When H2O adsorbed on the (111) face of rhodium with an existing adlayer of 1.9 acac/nm² (1.57 nm² cell, acac: acetylacetonate) is calculated with r2SCAN+rVV10//rev-vdW-DF2 (remark: the same calculation in rev-vdW-DF2 missed its lab check on clean surfaces; the slab's lower magnetic state isn't used; the clean surface's cell may differ in width), the change in E_ads with respect to the pristine surface (positive = less strongly bound) is -0.32 eV.
When Ru(acac)2(CO)2 adsorbed on Ru(0001) precovered with 15.7 Zn per nm² (1.59 nm² cell, acac: acetylacetonate) is calculated with RPBE//rev-vdW-DF2 (remark: the same calculation in rev-vdW-DF2 missed its lab check on clean surfaces; it binds differently on the clean surface), the change in E_ads with respect to the pristine surface (positive = less strongly bound) is -0.23 eV.
We ran r2SCAN+rVV10//rev-vdW-DF2 on SiH(CH3)3 adsorbed on Mo(110) with a precoverage of 2.9 (CH3)3CN nm⁻² (1.75 nm² cell) (remark: the same calculation in rev-vdW-DF2 missed its lab check on clean surfaces; an adsorbed state may be short-lived; it may split as it lands; the clean surface's cell may differ in width) and found that its change in E_ads with respect to the pristine surface (positive = less strongly bound) is 0.13 eV.
When SiH2I2 on N(CH3)2-covered, Si-terminated NbSi2(10-12) (N(CH3)2 coverage 3.9 nm⁻²) (1.53 nm² cell) is calculated with RPBE//rev-vdW-DF2 (remark: the same calculation in rev-vdW-DF2 missed its lab check on clean surfaces; an adsorbed state may be short-lived; it may split as it lands; an adsorbate has partly split; it binds differently on the clean surface), the change in E_ads with respect to the pristine surface (positive = less strongly bound) is 0.77 eV.